Crystal & Symmetry & System & Method & Remark & Result \\
\hline
SiC & F$\bar{4}$3m & F_C at the Si-core Lomer edge dislocation, Burgers vector 1/2⟨110⟩, line along ⟨110⟩, glide plane (001), core structure: 5/7 ring, one defect per 12.3 Å of line & r²SCAN & this method missed its lab check in Si; an electronic state is unsure; the crystal between the cell's cores is strongly sheared & binding energy to the dislocation (positive = attractive) at a Fermi level 0.34 eV above the VBM 2.72 eV; binding energy to the dislocation (positive = attractive) at a Fermi level 1.66 eV above the VBM 3.59 eV \\
ZnS & F$\bar{4}$3m & Zn-site Li in the core of the 30° Zn-core Shockley partial, Burgers vector 1/6⟨112⟩, line along ⟨110⟩, glide plane (111), core structure: glide set, unreconstructed, one defect per 15.2 Å of line & HSE06 on r2SCAN geometries & the same calculation in r2SCAN missed its lab check in Si; includes the potential of a charged line, which depends on the cell & dislocation binding energy of the defect with charge -1, positive if attractive 0.93 eV \\